Simulation summary

- rhombohedral Rb2GeTeO6 in R3: a model fitted to full electron-phonon transport (PBEsol, on bands fitted to HSE06's, with spin-orbit coupling) maximum p-type power factor (direction-averaged, from a model fitted to full matrix elements) 4.1 μW/(cm K²)
- β-InSe in P6_3/mmc: a model fitted to full electron-phonon transport (PBEsol, on bands fitted to HSE06's, with spin-orbit coupling) maximum p-type power factor (direction-averaged, from a model fitted to full matrix elements) 8.3 μW/(cm K²)
- monoclinic Al5As3Se3 in Cm, carriers: holes: a model fitted to full electron-phonon transport (PBEsol, on bands fitted to HSE06's, with spin-orbit coupling) (remark: not converged) maximum p-type power factor (direction-averaged, from a model fitted to full matrix elements) 3.6 μW/(cm K²)
- tetragonal Al3CuP2Se2 in P-4m2: a model fitted to full electron-phonon transport (PBEsol, on bands fitted to HSE06's, with spin-orbit coupling) (remark: not converged) maximum p-type power factor (direction-averaged, from a model fitted to full matrix elements) 13 μW/(cm K²)
- orthorhombic CdAsP in I2_12_12_1: a model fitted to full electron-phonon transport (PBEsol, on bands fitted to HSE06's, with spin-orbit coupling) maximum p-type power factor (direction-averaged, from a model fitted to full matrix elements) 22 μW/(cm K²)
- tetragonal BeCd3S4 in I-42m: a model fitted to full electron-phonon transport (PBEsol, on bands fitted to HSE06's, with spin-orbit coupling) maximum p-type power factor (direction-averaged, from a model fitted to full matrix elements) 8.1 μW/(cm K²)
- tetragonal AlZn2CuSe4 in I-42m: a model fitted to full electron-phonon transport (PBEsol, on bands fitted to HSE06's, with spin-orbit coupling) maximum p-type power factor (direction-averaged, from a model fitted to full matrix elements) 9.0 μW/(cm K²)
- Cu2InAlO4 in P-3m1: a model fitted to full electron-phonon transport (PBEsol, on bands fitted to HSE06's) maximum p-type power factor (direction-averaged, from a model fitted to full matrix elements) 29 μW/(cm K²)
- trigonal Cd2SeS in P3m1: a model fitted to full electron-phonon transport (PBEsol, on bands fitted to HSE06's, with spin-orbit coupling) maximum p-type power factor (direction-averaged, from a model fitted to full matrix elements) 4.5 μW/(cm K²)
- MgBeSn2P4 in I-4: a model fitted to full electron-phonon transport (PBEsol, on bands fitted to HSE06's, with spin-orbit coupling) maximum p-type power factor (direction-averaged, from a model fitted to full matrix elements) 20 μW/(cm K²)